Calculated properties

Cu4Ag2PtNi in P4/mmm, No. 123, 2 + 2 superlattice / PBE (remark: doubtful: it includes the strain energy of another functional's geometry) / formation energy 0.1 eV/atom
GeSiO4 in P21, No. 4 / RPBE / formation energy -1.9 eV/atom